{"compound": "hexagonal AlB2", "space_group": "P6/mmm, hexagonal", "method": "r2SCAN, quasi-harmonic to first order", "coefficient of thermal expansion αa in the a direction at 300 K calculated with r2SCAN [ppm/°C]": 6.2, "r2SCAN b-axis CTE at 300 K [ppm/°C]": 6.2, "thermal expansion coefficient along the c axis at 300 K calculated with r2SCAN [ppm/°C]": 18.6}